Calculated properties

crystal & symmetry & functional & result & experiment \\
\hline
X2-scandium monosilicate & C2/c, no. 15 & r²SCAN shifted to the HSE06 gap & n$_{∞}$ 1.83; ε$_{∞}$ 3.35; refractive index at 589 nm 1.86; long-wavelength refractive-index anisotropy 0.034; birefringence at a wavelength of 589 nm 0.037; constringence 48 & refractive index = 1.86 (monoclinic C2/c, single crystal, greatest principal value) \\
K$_2$TiOSe$_2$ & C2/m, monoclinic & r²SCAN+rVV10 shifted to the HSE06 gap & n$_{∞}$ 1.99; ε$_{∞}$ 3.96; refractive index at 589 nm 2.11; long-wavelength refractive-index anisotropy 0.356; birefringence at a wavelength of 589 nm 0.457; constringence 9.6 & - \\
RbBiCl14 & P1 & r²SCAN+rVV10 shifted to the HSE06 gap & n$_{∞}$ 1.93; ε$_{∞}$ 3.72; refractive index at 589 nm 2.01; long-wavelength refractive-index anisotropy 0.319; birefringence at a wavelength of 589 nm 0.388; constringence 15 & - \\
monoclinic TaCrBa$_{2}$Se$_{6}$ & C2/m, no. 12 & r²SCAN+rVV10 shifted to the HSE06 gap & n$_{∞}$ 3.36; ε$_{∞}$ 11.3; refractive index at 589 nm 3.94; long-wavelength refractive-index anisotropy 0.175; birefringence at a wavelength of 589 nm 1.077; photon energy at which the direct absorption coefficient reaches 1 μm⁻¹ 1.30 eV & - \\
orthorhombic ordered CrSI$_{0.5}$Cl$_{0.5}$ & Pmm2, no. 25 & r²SCAN+rVV10 shifted to the HSE06 gap & n$_{∞}$ 2.74; ε$_{∞}$ 7.52; refractive index at 589 nm 2.98; long-wavelength refractive-index anisotropy 0.468; birefringence at a wavelength of 589 nm 0.448; photon energy at which the direct absorption coefficient reaches 1 μm⁻¹ 1.48 eV & - \\
monoclinic C$_{7}$H$_{8}$BiBr$_{3}$Te & P2$_{1}$/c, no. 14 & r²SCAN+rVV10 shifted to the HSE06 gap & n$_{∞}$ 2.10; ε$_{∞}$ 4.42; refractive index at 589 nm 2.23; long-wavelength refractive-index anisotropy 0.087; birefringence at a wavelength of 589 nm 0.167; constringence 10 & - \\
monoclinic Ba$_{2}$SiTe$_{2}$S$_{2}$ & P2$_{1}$/m, no. 11 & r²SCAN+rVV10 shifted to the HSE06 gap & n$_{∞}$ 2.40; ε$_{∞}$ 5.76; refractive index at 589 nm 2.56; long-wavelength refractive-index anisotropy 0.165; birefringence at a wavelength of 589 nm 0.230; photon energy at which the direct absorption coefficient reaches 1 μm⁻¹ 3.04 eV & - \\
CsAgNiCl6 & P312 & r²SCAN+U+rVV10 shifted to the HSE06 gap & n$_{∞}$ 2.10; ε$_{∞}$ 4.42; refractive index at 589 nm 2.24; long-wavelength refractive-index anisotropy 0.189; birefringence at a wavelength of 589 nm 1.134; photon energy at which the direct absorption coefficient reaches 1 μm⁻¹ 1.61 eV & - \\